Simulation summary

[B2GP-PLYP-D3(BJ)//ωB97X-D3(BJ)] gas-phase dissociative electron attachment e⁻ + PO(OMe) → PO⁻ + OCH3 (remark: not checked against measurements): thermodynamic energy threshold E_thr at 0 K = 3.20 eV
[PBEsol ΔSCF on r2SCAN+rVV10 geometries] bare a-InGaZnO4, Cl atom (in BCl2; bonded to B) of reacted BCl3 (split into BCl2 (on O and Zn) and Cl (on Ga)), coverage 0.86 per nm² (remark: its lab check passed, but had no case like this; one small patch, and a learned potential made the glass; other products may be lower): Cl 2p3/2 core-level binding energy (CLBE, from the surface's pre-adsorption vacuum level, aligned to one measured peak) = 205.82 eV
[r2SCAN ΔSCF on r2SCAN+rVV10 geometries] clean (-111)-oriented monoclinic HfO2 surface, C atom (in C4F5; bonded to 2 C and F) of reacted hexafluorobutadiene (split into C4F5 (on Hf and O) and F (on Hf)), coverage 0.76 per nm² (remark: not checked against measurements; other products may be lower): initial-state part of the C 1s shift (relative to C bonded to 2 C and F in gaseous C4F6) = 0.48 eV
[PBEsol] α-beryllium oxide, Li_{Be}, charge -1: Li self-force constant along the softest principal axis = 9.0 eV/Å², on-site force constant of Li along the intermediate principal axis = 10.3 eV/Å², maximum principal value of the onsite force-constant tensor Φ_ii of the lithium atom = 10.3 eV/Å²
[HSE06] HZO (HfZrO4) [Pc], Vac_{O}-Al_{Zr}, an ordered alloy, in its lowest form at each charge (remark: not checked against measurements): trace of the relaxation volume tensor for q = -1, E_F at the VBM = -6.2 Å3, relaxation volume at charge -1, Fermi level at the bottom of the conduction band = -7.9 Å3, rate of change of the formation energy with equibiaxial tensile strain in (001), charge -1, Fermi level at the top of the valence band = 83 meV/%, dE^f/dε under [100] uniaxial tension, charge state -1, E_F = E_V = 27 meV/%
[r2SCAN+rVV10] polar orthorhombic (Pca21) ZrO2 with Ge on 6.25% of the cation sites and uncompensated vacancies on 1.56% of the O sites, stress-free, one quasi-random Zr30Ge2O63 cell, uniform polarization reversal with oxygen crossing the cation planes, through Pbcm: mean anion displacement between the two polarization states, relative to the cations = 0.761 Å, effective charge per anion over the polarization reversal path = -2.05 e
[r2SCAN ΔSCF on r2SCAN+rVV10 geometries] hydroxylated monoclinic ZrO2(-111), with 4.5 bridging OH per nm², surface Zr atom (bonded to 6 O, and to O of the adsorbate; 1.5 Å below the adsorbate-free surface's top heavy atom; one of 2 alike) beside intact adsorbed RuO4, coverage 0.75 per nm² (remark: its lab check passed, but had no case like this; its calibration, in a metal, may not carry over; a bond of the surface opens; less sure for a transition metal in a compound): Zr 3d5/2 core-level binding energy (CLBE, from the surface's pre-adsorption vacuum level, aligned to one measured peak) = 186.07 eV
[r2SCAN+rVV10] wz-GaN:Mg,Zr with 4.17% Mg and 4.17% Zr as percentages of all cation sites, stress-free, one quasi-random Ga44Mg2Zr2N48 cell, uniform polarization reversal through the layered hexagonal structure: mean anion displacement between the two polarization states, relative to the cations = 1.265 Å, effective charge per anion over the polarization reversal path = -2.98 e